Calculated properties

According to r2SCAN ΔSCF on r2SCAN+rVV10 geometries, a surface Ta atom (bonded to 5 N, and to I of the adsorbate; 0.6 Å below the adsorbate-free surface's top heavy atom; one of 2 alike) beside reacted HI (split into I (on Ta) and H (on Ta)) on clean c-TaN(100) with a distorted structure (coverage 0.65 per nm²) (remark: its lab check passed, but had no case like this; the thin slab distorts; the surface is metastable, as it has a lower form; the slab is probably too thin, so it may be 0.4 eV off; other products may be lower) has a Ta 4f7/2 core-level shift with respect to the substrate line of -0.21 eV, an initial-state term of ΔE$_{B}$(Ta 4f7/2) relative to the substrate line of -0.31 eV and a final-state relaxation term in BE(Ta 4f7/2) − BE(substrate Ta 4f7/2) of 0.10 eV.

According to PBEsol ΔSCF on r2SCAN+rVV10 geometries, a Ta atom (in C16H40N4Ta, which has no bond to the surface; bonded to 4 N) of reacted Ta(NtBu)(NEt2)3 (turned into C16H40N4Ta (with H from the slab, with no bond to the surface)) on H/Ru(0001) (1 ML, fcc hollow) (coverage 0.63 per nm²) (remark: not checked against measurements; other products may be lower; a charge-transfer final state, so the main line may lie higher; less sure for a transition metal in a compound) has a core-level Ta 4f7/2 binding-energy shift (relative to Ta bonded to 4 N in gaseous Ta(NtBu)(NEt2)3, after adding the adsorbate-free surface's work function) of 1.06 eV.

At the PBEsol ΔSCF on r2SCAN+rVV10 geometries level, a surface Ta atom (bonded to 5 O, and to Cl of the adsorbate; 1.9 Å below the adsorbate-free surface's top heavy atom) beside intact adsorbed HfCl4 on Ta$_{2}$O$_{5}$ (amorphous, 4.7 surface OH per nm²) (coverage 0.79 per nm²) (remark: its lab check passed, but had no case like this; one small patch, and a learned potential made the glass; the surface is metastable, as it has a lower form; less sure for a transition metal in a compound) shows a Ta 4f7/2 core-level shift with respect to the substrate line of -0.05 eV.

According to PBEsol ΔSCF on r2SCAN+rVV10 geometries, a Ta atom (bonded to 5 Cl, and to F of the surface) of intact adsorbed TaCl5 on Si(100)-(2×1) with two F atoms per dimer, one at each end (coverage 0.85 per nm²) (remark: not checked against measurements; less sure, as electrons probably drifted into a level that the hole pulls down; less sure for a transition metal in a compound) has a Ta 4f7/2 CLS relative to Ta coordinated to 5 Cl in an isolated TaCl$_{5}$ molecule of -1.13 eV.

At the PBEsol ΔSCF on r2SCAN+rVV10 geometries level, a Ta atom (bonded to 5 F, and to 2 O of the surface) of intact adsorbed TaF5 on HfO$_{2}$ (amorphous, 6.7 surface OH per nm²) (coverage 0.84 per nm²) (remark: not checked against measurements; one small patch, and a learned potential made the glass; less sure, as electrons probably drifted into a level that the hole pulls down; less sure for a transition metal in a compound) shows a Ta 4f7/2 CLS relative to Ta coordinated to 5 F in an isolated TaF$_{5}$ molecule of -3.31 eV.

At the PBEsol ΔSCF on r2SCAN+rVV10 geometries level, a Ta atom (bonded to 5 Cl, and to F of the surface) of intact adsorbed TaCl5 on α-cristobalite-type SiO$_{2}$(101) with a surface fluorine concentration of 4.9 × 10¹⁸ atoms m⁻² (coverage 0.61 per nm²) (remark: not checked against measurements; less sure for a transition metal in a compound) shows a Ta 4f7/2 CLS relative to Ta coordinated to 5 Cl in an isolated TaCl$_{5}$ molecule of -0.58 eV.